First-principles data

Cs₂Al₂P₂S (C2/m, monoclinic)
functional: r²SCAN+rVV10+SOC
CBM effective mass: 0.41 m0

ordered Sc₀.₈Ga₀.₂N (Immm, orthorhombic)
functional: SCAN+rVV10
CBM effective mass: 0.32 m0

CaHgBr2 (R-3m)
functional: MVS
CBM effective mass: 0.46 m0

Y₁₆Sc₃Al₅O₃₆ (P1, triclinic)
functional: MVS
CBM effective mass: 0.67 m0